Q: What does hybrid DFT (HSE06) give for Al3Te3I (space group Pnma)?
A: The electronic permittivity is 5.96, the refractive index is 2.44, the birefringence is 0.246, the reflectance below the gap is 0.175 and the electronic polarisability is 34.3 Å³ per formula unit.

Q: What does r2SCAN and r2SCAN+rVV10 give for AgCd₂GaSe₂S₂ (space group Cm)?
A: The electronic permittivity is 6.95, the ionic permittivity is 3.89, the refractive index is 2.64, the birefringence is 0.101, the reflectance below the gap is 0.202 and the electronic polarisability is 31.3 Å³ per formula unit.